Computed values

Sc4C2SbP (P-6m2), neutral Sb_{P}, 32-atom cell
functional: mTASK
density of states within about 0.4 eV of the Fermi level: 0.185 states/eV per atom

Ga2NiRh4Mn (P4/mmm), Fe_{Ni}, 1 in 4
functional: r2SCAN+rVV10
density of states within about 0.4 eV of the Fermi level: 0.391 states/eV per atom
spin polarisation near the Fermi level: -22.43 %
net spin moment of the cell: 29.68 μB
largest spin moment on one atom: 3.924 μB

Cr5Ta3N4 (P4mm), Mo_{Cr} (site 5 of 5), 10% Mo
functional: MS1
remark: doubtful
density of states within about 0.4 eV of the Fermi level: 0.287 states/eV per atom
spin polarisation near the Fermi level: -16.36 %
net spin moment of the cell: 2.799 μB
largest spin moment on one atom: 2.525 μB

BiTi2Sc2Sb (I4mm), neutral Va_{Sb}, 30-atom cell
functional: WC
density of states within about 0.4 eV of the Fermi level: 1.238 states/eV per atom

Zn7PtSr2 (C222), Al_{Zn} (site 4 of 5), 1 in 21
functional: r2SCAN meta-GGA
density of states within about 0.4 eV of the Fermi level: 0.428 states/eV per atom

Ca2PdZn4Si3 (P-4m2), In substituting for Zn (site 1 of 3), 1 in 12
functional: EV93
density of states within about 0.4 eV of the Fermi level: 0.304 states/eV per atom

TaAl7 (Fm-3m)
functional: r2SCAN meta-GGA
density of states within about 0.4 eV of the Fermi level: 0.584 states/eV per atom

Mo4C3Si (Pmm2), B_{C} (site 2 of 3), 16.7% B
functional: vdW-DF
density of states within about 0.4 eV of the Fermi level: 0.448 states/eV per atom

Nb4TaSe2S2 (C2/m), Br_{S}, 1 in 6
functional: r2SCAN+SOC
density of states within about 0.4 eV of the Fermi level: 0.504 states/eV per atom

CaLa2CSn (P2/m)
functional: HSE06 hybrid DFT
density of states within about 0.4 eV of the Fermi level: 0.167 states/eV per atom

Ti2PtSi2 (P4/mbm), neutral Ti vacancy, 30-atom cell
functional: DFT (PBEsol)
density of states within about 0.4 eV of the Fermi level: 0.579 states/eV per atom

MoWTa2S8 (P3m1), Sb_{Ta} (site 1 of 2), 1 in 6
functional: r2SCAN+rVV10
density of states within about 0.4 eV of the Fermi level: 0.289 states/eV per atom

WNbS3Te (Pm), neutral Va_{S} (site 3 of 3), 36-atom cell
functional: r2SCAN+D3(BJ)
density of states within about 0.4 eV of the Fermi level: 0.413 states/eV per atom

Co7Rh5 (P3m1), Ag_{Rh} (site 4 of 5), 20% Ag
functional: BLYP
density of states within about 0.4 eV of the Fermi level: 1.206 states/eV per atom
spin polarisation near the Fermi level: -19.26 %
net spin moment of the cell: 13.02 μB
largest spin moment on one atom: 1.802 μB

Pd6Ca2Sb3 (P31m), In_{Sb}, 1 in 9
functional: OFR2
density of states within about 0.4 eV of the Fermi level: 0.423 states/eV per atom

Co4Nb2V3Hf3 (I4/mmm)
functional: HSE12s
density of states within about 0.4 eV of the Fermi level: 0.592 states/eV per atom
spin polarisation near the Fermi level: -3.82 %
largest spin moment on one atom: 1.986 μB